DFT results

[PET-MAD-S 1.6 (machine-learned potential)] Pb1 Se5 Sn4 (#139): atomic volume = 27.9 Å3/atom